SrAl2Cl8 in P2/c was studied in r2SCAN+rVV10, where its nearest neighbours (Al–Cl) equals 2.15 Å and its nearest neighbours (Sr–Cl) equals 3.00 Å.